Simulation summary

We ran r²SCAN on Sc2Ni2Rh4B (I4/mmm) and found that its magnetization M is 0.20 Bohr magnetons per atom.
When LuFe₄B (P6/mmm, no. 191) is calculated with r²SCAN, the magnetization M is 1.40 Bohr magnetons per atom. In experiments on it, the saturation moment per atom is 0.87 μB (CeCo4B type, 4.2 K).
We ran r2SCAN+rVV10 on Ba2InBiAs (P21/m) and found that its magnetization M is 0.08 Bohr magnetons per atom.
When Ra4Mo3O10 (Immm) is calculated with r2SCAN+U, the magnetization M is 0.00 Bohr magnetons per atom.
We ran r2SCAN+U+rVV10 on Cu(H₃PO₄)₂(H₂PO₄)₂ (P1̄, no. 2) and found that its magnetization M is 0.00 Bohr magnetons per atom.
When KLiFeBr4 (I-4) is calculated with r2SCAN+U+rVV10, the magnetization M is 0.00 Bohr magnetons per atom.
When Ca₅Ag₂Sb (I4/mcm, no. 140) is calculated with r²SCAN, the magnetization M is 0.06 Bohr magnetons per atom.
When Ra4Cu2Sc2O9 (Fmmm) is calculated with r²SCAN, the magnetization M is 0.00 Bohr magnetons per atom.
We ran r²SCAN on V₃RhN (Pm3̄m, no. 221) and found that its magnetization M is 0.00 Bohr magnetons per atom.
When FrNiInF₆ (Imma, no. 74) is calculated with r2SCAN+U, the magnetization M is 0.00 Bohr magnetons per atom.
We ran r²SCAN on Na₅IrO₆ (C2/m, no. 12) and found that its magnetization M is 0.17 Bohr magnetons per atom.
We ran r2SCAN+U on Sr₂ZrVO₆ (P2₁/c, no. 14) and found that its magnetization M is 0.10 Bohr magnetons per atom.
When EuCuScSe₂S (Cmcm, no. 63) is calculated with r²SCAN, the magnetization M is 1.17 Bohr magnetons per atom.
When Cu₂PuI₈ (C2/m, no. 12) is calculated with r2SCAN+U+rVV10, the magnetization M is 0.00 Bohr magnetons per atom.
When TlUV₂O₈ (P3̄m1, no. 164) is calculated with r2SCAN+U, the magnetization M is 0.08 Bohr magnetons per atom.
When SrMnSbF (P4/nmm, no. 129) is calculated with r²SCAN, the magnetization M is 0.00 Bohr magnetons per atom.